## vacuum-separated Hf₀.₅Zr₀.₅O₂ (001) slab containing 6 cation planes and constructed from the non-centrosymmetric orthorhombic structure (space group Pca2_1), polar axis c, Hf and Zr in alternate planes, 1×2 cell, with 1 × (F⁻ added on the positive face and O replaced by F on the negative face) per 53 Å² cell
r2SCAN+rVV10 results
remark: not checked against measurements
⟨M–O⟩ bond length of 4-coordinated O at the negative polar (P⁻) termination: 2.23 Å
mean net atomic charge from Bader analysis for oxygen bonded to 4 cations on the face at the negative end of the polarisation: -1.36 e